Task: estimate the PET-OMAD-S (machine-learned potential) result for Cd3Cu (#123).
Answer: min. optical phonon freq. at Γ (imag. as negative) 57.73 cm^-1

Task: estimate the HSE06 result for MgZr2Ti (#123).
Answer: min. optical phonon freq. at Γ (imag. as negative) 116.1 cm^-1